formula & symmetry & system & functional & remark & relative energy taking the P3m1 atomic ordering with 30% unlike-species pairs as zero [meV/atom] \\
\hline
Sn5S7Se3 & P3m1 & P3m1 order with 20% unlike pairs & WC & doubtful: it includes the strain energy of another functional's geometry & 0.373 \\